DFT results

Within HSE06 hybrid DFT, the Ge_Co⁰ defect in Co4Ge2Hf3Si2 (Immm) (33-atom cell) is found to have a mean density of states in a window of roughly ±0.4 eV centred on EF of 0.297 states/eV per atom.

Co4O8Sr (R-3m) was studied in GGA-PBEsol, where its mean density of states in a window of roughly ±0.4 eV centred on EF equals 0.748 states/eV per atom, its near-EF spin polarization equals -47.56 % and its largest on-site spin moment equals 0.410 Bohr magnetons.

Bi2CaP2Pt7 (I4/mmm) was studied in HSE06 hybrid DFT, where its mean density of states in a window of roughly ±0.4 eV centred on EF equals 0.289 states/eV per atom.

Within r2SCAN+SOC, La4GeAsS2 (P2/m) is found to have a mean density of states in a window of roughly ±0.4 eV centred on EF of 0.277 states/eV per atom.

Within r2SCAN+rVV10, the Fe_Cu defect in CuSb2Ti5 (C2/c) (1 in 4) is found to have a mean density of states in a window of roughly ±0.4 eV centred on EF of 1.056 states/eV per atom.

The Se_Te defect (site 2 of 2) in scandium monotelluride (P63/mmc) (1 in 16) was studied in HSE06 hybrid DFT, where its mean density of states in a window of roughly ±0.4 eV centred on EF equals 0.472 states/eV per atom.

CMoN2Nb2 (P3m1) was studied in HSE06 hybrid DFT, where its mean density of states in a window of roughly ±0.4 eV centred on EF equals 0.117 states/eV per atom.

Within HSE06 hybrid DFT, AuBi3Ca4 (P4/mmm) is found to have a mean density of states in a window of roughly ±0.4 eV centred on EF of 0.215 states/eV per atom.